Calculated properties

compound & space group & case & functional & wavenumber of the lowest-lying optical phonon at the Brillouin zone centre (negative if imaginary) [cm-1] \\
\hline
cinnabar-type cadmium telluride & P3$_{1}$21 & +0.5% uniaxial deformation along [1$\bar{1}$00] & PET-MAD-S 1.6+D3(BJ) (machine-learned potential) & 23.63 \\